At the HISS level, an O vacancy holding two H in amorphous In-Ga-Zn oxide (In:Ga:Zn = 3:2:1) (remark: a learned potential made the glass; not checked against measurements) shows a std. dev. of ΔE_r per H over sites, vacancy filled from H2 gas, charge 0 when empty and 0 when filled, Fermi level at the conduction band minimum of 0.27 eV and a std. dev. of ΔE_r per H over sites, vacancy filled from H2 gas, charge +2 when empty and 0 when filled, Fermi level at the conduction band minimum of 0.30 eV.
According to HSE06, a 2H-filled V_O in a-InGaZnO4 (cooled at 270 K/ps) (remark: a learned potential made the glass; not checked against measurements) has a std. dev. of ΔE_r per H over sites, vacancy filled from H2 gas, charge 0 when empty and 0 when filled, Fermi level at the conduction band minimum of 0.23 eV and a std. dev. of ΔE_r per H over sites, vacancy filled from H2 gas, charge +2 when empty and 0 when filled, Fermi level at the conduction band minimum of 0.43 eV.
According to HISS, an O vacancy holding two H in amorphous In-Ga-Zn oxide (In:Ga:Zn = 1:1:4) (remark: a learned potential made the glass; not checked against measurements) has a std. dev. of ΔE_r per H over sites, vacancy filled from H2 gas, charge 0 when empty and 0 when filled, Fermi level at the conduction band minimum of 0.24 eV and a std. dev. of ΔE_r per H over sites, vacancy filled from H2 gas, charge +2 when empty and 0 when filled, Fermi level at the conduction band minimum of 0.20 eV.
According to HSE06, an O vacancy holding one H in amorphous Ga-Zn oxide (Ga:Zn = 2:1) (remark: a learned potential made the glass; not checked against measurements) has a std. dev. of ΔE_r per H over sites, vacancy filled from H2 gas, charge 0 when empty and +1 when filled, Fermi level at the conduction band minimum of 0.36 eV and a std. dev. of ΔE_r per H over sites, vacancy filled from H2 gas, charge +2 when empty and +1 when filled, Fermi level at the conduction band minimum of 0.50 eV.